Calculated properties

compound, symmetry, case, functional, remark, result
tetragonal Sn4CdSe5(100) slab, "I4/m, no. 87", 9.3 Å thick, HSE06, -, IP 4.61 eV
hexagonal SrAs2O6(10-11) slab, "P63/mcm, no. 193", 7.9 Å thick, MS-PBEl, doubtful: it includes the strain energy of another functional's geometry, E_surf 0.63 J m-2